Computed values

compound & space group & system & theory & shortest S-Cu interatomic distance [Å] & distance of the sulfur atom from its nominal lattice position [Å] \\
\hline
copper & Fm3̄m & substitutional Zr-S pair (both on Cu sites), 108-site supercell, r = 2.56 Å, lattice-site spacing 2.53 Å, no neighbours of the host in common & DFT-r2SCAN & 2.32 & 0.28 \\